Crystal; Case; Method; Remark; Result
amorphous indium gallium zinc oxide with an atomic ratio of In:Ga:Zn = 1:2:1; "metal with a share of the trapped electrons at an O vacancy holding one H (charge -1; with two electrons trapped on metals)"; LAK ΔSCF on r2SCAN geometries; "not checked against measurements; a learned potential made the glass; some sites may ionize in a larger cell; most sites are probably less stable than at charge +1"; 1σ scatter in ΔEB(Zn 2p) over 7 sites where the atom is Zn 0.23 eV
amorphous In-Ga-Zn oxide (In:Ga:Zn = 2:1:3); "metal with a share of the trapped electrons at interstitial H (charge -1; with two electrons trapped on metals)"; HSE06 ΔSCF on r2SCAN geometries; "not checked against measurements; a learned potential made the glass; most sites may ionize in a larger cell; some sites include a lasting rearrangement of the glass; most sites are probably less stable than at charge +1"; 1σ scatter in ΔEB(Zn 2p) over 12 sites where the atom is Zn 0.28 eV
amorphous In-Ga-Zn oxide (In:Ga:Zn = 2:2:1); metal atom (of those within 4 Å) whose 1s level changes most at interstitial H (charge +1); r2SCAN ΔSCF; "not checked against measurements; a learned potential made the glass; some sites include a lasting rearrangement of the glass"; 1σ scatter in ΔEB(Zn 2p) over 11 sites where the atom is Zn 0.30 eV
amorphous oxide of In and Zn in the atomic ratio 2:1; nearest metal to an H on metal at interstitial H (charge -1); LAK ΔSCF on r2SCAN geometries; "not checked against measurements; a learned potential made the glass; some sites may ionize in a larger cell; some sites include a lasting rearrangement of the glass; most sites probably have a lower form"; 1σ scatter in ΔEB(Zn 2p) over 16 sites where the atom is Zn 0.28 eV